1. Li$_{5}$Ni$_{7}$O$_{12}$ (C2, no. 5): r2SCAN largest atomic moment 1.59 μB, magnetisation 0.00 T, lead of parallel spins over the best other order -54 meV per magnetic atom